Calculated properties

* CdF₂, ultrathin sheet, +2% biaxial strain in its plane: HSE06 calculated energy band gap 5.81 eV
* Fe3O2F4 (Pmn21): PBE (remark: not the ground state) magnetic moment 1.56 μ_B/atom
* ordered Sn₀.₅Ge₀.₅O₂ (Cmmm, no. 65), -1% biaxial strain in the (001) plane: PBE cell volume per atom 11.0 A^3/atom
* ordered TaAs₀.₅P₀.₅ (Imm2, no. 44), +1% uniaxial strain along [010]: MACE-MPA-0 (machine-learned potential) cell volume per atom 16.6 A^3/atom
* AuInSn (Amm2, no. 38), -1% uniaxial strain along [001]: r²SCAN cell volume per atom 24.4 A^3/atom
* 24R-SiC, -1.2% uniaxial strain along [1-100]: PET-OMAD-S+D3(BJ) (machine-learned potential) energy difference ΔE with respect to the unstrained lattice 1.991 meV/atom, uniaxial stress (tension positive) -5.294 GPa
* 1T-HfS₂ (P-3m1, no. 164), -1% uniaxial strain along [1-100]: LDA directionally averaged hole effective mass (harmonic mean) 0.616 m_e
* TaNbSSe₃ (P3m1, no. 156): PBE+D3(BJ) formation enthalpy -0.92 eV atom⁻¹